Simulation summary

1. Ag6AsPTe8 (Pm): DFT-LDA electronic density of states near the Fermi level (within about 0.4 eV) 0.306 states/eV per atom
2. FeGa3 (P42/mnm), -0.75% uniaxial strain along [100]: HLE17 calculated minimum direct energy gap 0.848 eV
3. C2H4P4 (Cc): rVV10 me* 0.88 m_0
4. Ta-W-Cu compound TaW6Cu (P4/mmm): v2-sregTM electronic density of states near the Fermi level (within about 0.2 eV) 0.584 states/eV per atom
5. C12H4I4Se2S4 (P-1), at 6 GPa: HSE06 hybrid DFT calculated energy band gap 0.2 eV
6. Cd-Sc-Bi compound CdScBi (P4/nmm): r2SCAN meta-GGA density 7.658 g/cm^3, mean nearest-neighbour (NN) spacing 3.009 Å, lattice parameter a 4.794 Å, lattice parameter c 6.913 Å, average of the 9 shortest interatomic distances from the Cd site 3.231 Å
7. ZrNbMo2Cr4C4 (I4mm), under an applied pressure of 7.5 GPa: r2SCAN meta-GGA lattice parameter a 4.375 Å, lattice parameter c 14.05 Å, density 7.806 g/cm^3, mean nearest-neighbour (NN) spacing 1.997 Å, min. Zr–1NN distance 2.188 Å, maximum distance from Zr to its first-shell neighbors 2.216 Å
8. 2H-aluminum nitride: r2SCAN meta-GGA harmonic average of the effective mass of holes over crystal directions 0.701 m_0
9. ordered PbS0.5Te0.5 (R-3m), R3m ordered phase, 50% dissimilar pairs: r2SCAN meta-GGA volume 31 A^3/atom
10. V-Cr compound V5Cr3 (P4/mmm), +2% [110] uniaxial strain: PET-OMat-S (machine-learned potential) total energy per atom referenced to zero strain 0.743 meV atom⁻¹, uniaxial stress (+ tensile, − compressive) 1.023 GPa
11. Ag2CaSiS4 (Pmn21), -1.5% biaxial strain in the (001) plane: DFT (PBEsol) calculated energy band gap 1.8 eV
12. FeO (P63mc), on the lattice of CoO: DFT-LDA magnetic moment 1.0 Bohr magnetons per atom
13. YCo (Cmcm), -2% uniaxial strain along [100]: r2SCAN meta-GGA maximum distance from Y to its first-shell neighbors 3.130 Å, mean lateral strain ε_lat 0.818 %
14. Ru2Ni6Si3Ge (Pm): r2SCAN meta-GGA lattice parameter a 5.576 Å, lattice parameter b 3.613 Å, lattice parameter c 6.955 Å, density 8.429 g/cm^3, mean nearest-neighbour (NN) spacing 2.299 Å, angle between the a and c axes of the conventional cell 90.10 deg
15. NbMo2Si3C6 (P3m1): DFT (PBEsol) volume 12 A^3/atom
16. Nb-Pt compound NbPt2 (Fd-3m), at the lattice parameters of NbNi2: r2SCAN meta-GGA bulk modulus B 796 GPa
17. GaAl4PAs4 (R3m), +2.25% shear strain between [1-100] and [11-20]: GFN1-xTB (tight binding) total energy per atom referenced to zero strain 1.183 meV atom⁻¹, shear stress σs 0.764 GPa
18. Ge3TeS3Se2 (P3m1): r2SCAN+D3(BJ) volume 22 A^3/atom
19. Pd-Al compound Pd3Al (Pm-3m): PET-MAD-S 1.6 (machine-learned potential) volume 15 A^3/atom
20. Ti4GaSn (P-6m2): DFT-LDA electronic density of states near the Fermi level (within about 0.2 eV) 0.987 states/eV per atom
21. scandium aluminum chloride (ScAlCl6), isolated sheet, both in-plane lattice constants changed by +3%: HSE06 hybrid DFT conduction band minimum below the vacuum level 3.8 eV
22. Hg-Sn-Bi compound HgSnBi2 (I-42d): r2SCAN meta-GGA density 7.935 g/cm^3, mean nearest-neighbour (NN) spacing 2.919 Å, lattice parameter a 6.789 Å, lattice parameter c 13.39 Å, average of the 4 shortest interatomic distances from the Hg site 2.911 Å
23. strontium magnesium oxide (SrMgO4) (C2), +1% equibiaxial strain in (100): TASK photon energy at which the absorption coefficient reaches 10 μm⁻¹ 5.068 eV, reflectance at 589 nm 6.214 %, n at 589 nm 1.664, imaginary part of the refractive index at 589 nm 0.000, n at 193 nm 1.653, imaginary part of the refractive index at 193 nm 0.119
24. ordered Hf0.5Zr0.5Mo2O8 (Pm): HSE06 hybrid DFT calculated energy band gap 4.7 eV
25. V5C3P2 (R-3m): HSE06 hybrid DFT electronic density of states near the Fermi level (within about 0.2 eV) 0.386 states/eV per atom
26. manganese tetraboride (Pnnm), +2% equibiaxial strain in (100): DFT (PBEsol) maximum distance from B to its first-shell neighbors 2.158 Å, (100) out-of-plane strain -0.810 %
27. Ba-Sr-Mg-Cu compound BaSrMg5Cu5 (Pmmm): DFT (PBEsol) electronic density of states near the Fermi level (within about 0.4 eV) 0.512 states/eV per atom
28. Ra2LaOsO6 (Fm-3m), +3% biaxial strain in the (001) plane, other dimensions held: HSE06 hybrid DFT highest spin moment of any atom 2.248 μB
29. PtCoCu6 (P4/mmm), +0.8% biaxial strain in the (001) plane: DFT (PBEsol) lattice parameter a 3.664 Å, lattice parameter c 7.034 Å, density 11.17 g/cm^3, mean nearest-neighbour (NN) spacing 2.514 Å, min. Cu–1NN distance 2.488 Å, maximum distance from Cu to its first-shell neighbors 2.592 Å
30. titanium vanadium oxide (TiVO4) (Pmc21): CHGNet 0.3.0 (machine-learned potential) volume 12 A^3/atom
31. C2H6Mg (P21/c): DD-r2SCANH calculated energy band gap 6.4 eV
32. ordered SrMg0.5Hg1.5 (Cm), at the lattice parameters of Sr2MgIn3: r2SCAN meta-GGA calculated energy band gap 0.0 eV